Compound & Symmetry & Case & Method & Result \\
\hline
InAl$_{2}$As$_{2}$Sb & #6 & - & SevenNet-0+D3(BJ) (machine-learned potential) & formation energy -0.24 eV/atom \\
La3CoSn & Pm-3m & +1.6% biaxial strain in the (111) plane & OFR2 & volume 29.2 Å³/atom \\
Ta$_{3}$W$_{2}$Ti & #123 & - & DFT-r2SCAN & resistivity from phonons at 300 K (in the basal plane) 23.63 μΩ cm; resistivity from phonons at 300 K (along c) 57.45 μΩ cm; electron-phonon coupling constant λ 1.022; electrons' mean free path at 300 K 3.120 nm \\
Ti$_{2}$W$_{3}$ & #166 & - & r2SCAN+SOC & volume 15.9 Å³/atom \\